Simulation summary

r2SCAN+rVV10 with HSE06 band edges gives a Co substitutional on As (Co_As) in monoclinic As₂Se₂S (C2/m) (Wyckoff 4i, x = 0.29, y = 0, z = 0.87, growth conditions giving the defect its lowest formation energy) (remark: further charges may be stable) a formation energy (charge -3, Fermi level at VBM) of 2.76 eV and a formation energy (charge -4, Fermi level at VBM) of 3.70 eV.

DD-RSH-CAM predicts that a K substitutional on Ba (K_Ba) in tetragonal Hf₃Ba₄O₁₀ (I4/mmm) (at (0, 0, 0.3) on a 4e lattice site) has an E(1+/0) - E_VBM of 1.35 eV, an E_CBM - E(1+/0) of 5.08 eV, an E(0/1−) - E_VBM of 1.54 eV and an E_CBM - E(0/1−) of 4.89 eV.

r2SCAN predicts that the cubic Mg₂Th(100) surface (Fd3̄m) (terminated by a half layer of Mg, with Th beneath) has an electron work function of 3.39 eV.

HSE06 predicts that Cl on O's site in SrIn2O4 (Pnma) (site 4c at 0.48 0.25 0.28) (remark: further charges may be stable) has an E(1+/0) - E_VBM of 3.46 eV and an E_CBM - E(1+/0) of 0.02 eV.